Computed values

LAK on r2SCAN geometries gives an O atom (bonded to 2 In, 1 Ga and 1 Zn; 3.62 Å from the defect) at interstitial H (charge -1; as a hydroxyl; nearest metals Zn at 2.2 Å, Zn at 2.4 Å, In at 2.8 Å, Ga at 2.9 Å and Zn at 3.1 Å) in amorphous InGaZnO4 (remark: such values missed their lab check; a learned potential made the glass; metals trap two of the electrons, and in HSE06 such forms are almost never as stable as charge +1; includes a lasting rearrangement of the glass) a ¹⁷O QCC (C_Q) of -2.65 MHz.